Calculated properties

Crystal	Symmetry	Theory	Result
MoFe$_2$GaN	P4/mmm, no. 123	r²SCAN	Mo local moment -0.20 Bohr magnetons; Fe local moment 2.15 Bohr magnetons; Ga local moment -0.07 Bohr magnetons
Y$_6$CoCu$_5$	Immm, no. 71	r²SCAN	zz component of the Co electric-field-gradient tensor in its principal axis system 1.15 ×10²¹ V/m²; η$_Q$(Co) 0.24; magnitude of the Co quadrupole coupling constant 11.6 MHz; highest NQR transition frequency for Co 2.48 MHz
Ag$_2$CuZnF$_6$	P2$_1$/c, no. 14	r2SCAN+U	2p orbital population per F atom (occupied states) 5.7; centroid of the occupied F 2p PDOS (E$_{VBM}$ = 0) -3.82 eV
La8CoRh2Pd	P2/m	r²SCAN	5d orbital population per La atom (occupied states) 2.1; band center ε_5d − E$_F$ of occupied La states -1.64 eV; 4f orbital population per La atom (occupied states) 0.2; band center ε_4f − E$_F$ of occupied La states -1.91 eV; 3d orbital population per Co atom (occupied states) 7.9; band center ε_3d − E$_F$ of occupied Co states -1.77 eV
Ca$_3$Ir$_4$Ga$_4$	I$\bar{4}$3m, no. 217	r²SCAN	magnitude of the Ga quadrupole coupling constant 47.4 MHz; highest NQR transition frequency for Ga 23.7 MHz
TiSbO$_3$Cl	C2/m, no. 12	r2SCAN+rVV10	shortest Ti–O bond length 1.87 Å; shortest Sb–O bond length 2.03 Å; shortest Sb–Cl bond length 2.83 Å
KRaUO4	I4mm	r2SCAN+U shifted to the HSE06 gap	refractive index n (λ → ∞) 1.89; high-frequency dielectric constant 3.57; n at 589 nm 1.92; long-wavelength Δn 0.069; birefringence at 589 nm 0.071; Abbe's number 37
KBa$_4$Cl$_{10}$	C2/m, no. 12	r2SCAN+rVV10	computed E$_g$ 0.98 eV
Rb$_3$YU$_2$Te$_6$	C2/m, no. 12	r2SCAN+rVV10 shifted to the HSE06 gap	refractive index n (λ → ∞) 2.51; high-frequency dielectric constant 6.28; n at 589 nm 2.24; long-wavelength Δn 0.284; birefringence at 589 nm 0.133; direct absorption onset at α = 1 μm⁻¹ 1.31 eV
Ni$_5$Ga$_2$Al	I4/mmm, no. 139	r²SCAN	mean net atomic charge of Ni from Bader analysis -0.51 e; mean net atomic charge of Ga from Bader analysis 0.32 e; mean net atomic charge of Al from Bader analysis 1.91 e
Sr$_6$TeS$_4$	Cmcm, no. 63	r2SCAN+rVV10	mean Bader atomic volume of strontium 21.0 Å3; mean Bader atomic volume of tellurium 55.1 Å3; mean Bader atomic volume of sulfur 36.2 Å3
CoRh$_4$Ir$_5$	P4/mmm, no. 123	r²SCAN	ω$_p$ 6.92 eV; v$_F$,rms 4.93 ×10⁵ m/s; product of resistivity and mean free path 5.45 ×10⁻¹⁶ Ω m²; lowest plasma frequency ω$_p$ 4.53 eV; largest principal plasma frequency 7.85 eV; product of resistivity and electron mean free path along the most favourable axis 4.29 ×10⁻¹⁶ Ω m²